First-principles data

ZnGaSbTe (Pmn2$_1$) by r2SCAN+rVV10 -> magnetic moment 0.0 μ_B/atom
NbO$_2$Br (Pnma) by r2SCAN+D4 -> magnetic moment 0.0 μ_B/atom